Computed values

Q: What does r²SCAN+DMFT at 600 K with J = 1.1 eV and a fixed double counting, paramagnetic, with an assumed rate for phonons give for SrMn2GaAs3 (strontium manganese gallium arsenide) (R3m) (j: 1.1, double counting: fixed, bands: r2scan, kelvin: 600) (remark: with mostly assumed scattering, and sensitive to the k-mesh)?
A: The Seebeck coefficient S of the paramagnetic phase at T = 600 K from DMFT is -36 μV K⁻¹.

Task: estimate the r²SCAN+DMFT at 600 K with a fixed double counting, paramagnetic, with an assumed rate for phonons result for the V-Fe-Ga-Al compound V7Fe17Ga4Al4 (I4/mmm) (double counting: fixed, bands: r2scan, kelvin: 600) (remark: sensitive to the assumed scattering).
Answer: Seebeck coefficient S of the paramagnetic phase at T = 600 K from DMFT -79 μV K⁻¹

Q: What does r²SCAN+DMFT at 600 K with a fixed double counting, paramagnetic, with an assumed rate for phonons give for KBa2CrNbReO9 (P3m1) (double counting: fixed, bands: r2scan, kelvin: 600) (remark: sensitive to the assumed scattering)?
A: The Seebeck coefficient S of the paramagnetic phase at T = 600 K from DMFT is -22 μV K⁻¹.

Task: estimate the PBEsol+DMFT at 600 K with a fixed double counting, paramagnetic, with an assumed rate for phonons result for V7Fe17Ga8 (I4mm) (double counting: fixed, bands: pbesol, kelvin: 600) (remark: sensitive to the assumed scattering).
Answer: Seebeck coefficient S of the paramagnetic phase at T = 600 K from DMFT -19 μV K⁻¹